First-principles data

Crystal; System; Functional; Remark; Activation barrier [eV]; Reverse barrier [eV]
clean Si(001) 2×1; reaction P (adatom) + Si (top layer) → P (top layer) + Si (adatom) (an adatom's exchange into the top layer), cell cross-section 2.36 nm² parallel to the surface; r2SCAN+rVV10; "not checked against measurements; a bare dimer is flat rather than buckled in some state; a lower path may exist; a structure isn't fully relaxed; its electronic state is in doubt; the path was followed in a higher electronic state"; 1.60; 1.16